Computed values

| Crystal | Symmetry | Case | Theory | Volume [Å³/atom] |
|---|---|---|---|---|
| Al7P4As3 | R3m | - | GFN1-xTB (tight binding) | 21.5 |
| CsIrS2 | P-3m1 | - | PET-MAD-S 1.6 (machine-learned potential) | 22.7 |
| MgY2Co2 | Immm | at 1.5 GPa | DFT-LDA | 18.0 |
| KSeO2Br | P21/m | - | hybrid DFT (HSE06) | 26.8 |